DFT results

Q: What does DFT-PBEsol give for the band of the N-H stretch of hydrogen-bonded NH bonded to two Si (the higher in wavenumber of 2 such; one mode per cell) at the reacting site after the step N-H* + SiMe3Cl → N-SiMe2Cl* + CH4 on β-Si₃N₄(0001) surface terminated with 6.0 NH₂ and 6.0 NH per nm² (cell covering 1.5 square nanometres) (remark: the product may have lower forms)?
A: The mean length of the stretching bonds is 1.044 Å.

Task: estimate the rev-vdW-DF2 result for the band of the Si-Si stretch of SiH3 bonded to Si (mixed with the motion of the slab's own bonds; Si-Si stretch of SiH2 bonded to two Si; one mode per cell) at the reacting site before the step Si2H5* → SiH* + SiH4(g) (at two bonded surface atoms (Si-Si2H5 and Si-H)) on otherwise H-terminated Si(110) (cell covering 1.3 square nanometres).
Answer: mean length of the stretching bonds 2.351 Å